Computed values

TiTaCoAl5 (P4/mmm), on the lattice of TiTaNbAl5
functional: PBEsol
magnetization M: 0.29 μB per atom

orthorhombic PdNO2F6 (Cmmm), P = 1.5 GPa
functional: HLE17
magnetization M: 0.10 μB per atom

Co3PdN (Pm-3m)
functional: M06-SX
magnetization M: 1.21 μB per atom

rhombohedral GdRbS2 (R-3m)
functional: r2SCAN
magnetization M: 1.75 μB per atom

rhombohedral BaIr (R-3m), P = 8 GPa
functional: HSE06
remark: doubtful
magnetization M: 0.03 μB per atom

Co3Rh (Pm-3m), on the lattice of Ir3Rh
functional: LDA (VWN)
magnetization M: 1.62 μB per atom

trigonal Fe3Co4Ge2 (P-3m1)
functional: PBEsol
magnetization M: 1.39 μB per atom

La2CrMoO8 (C2), +2% uniaxial strain along [001]
functional: PBEsol0
magnetization M: 0.17 μB per atom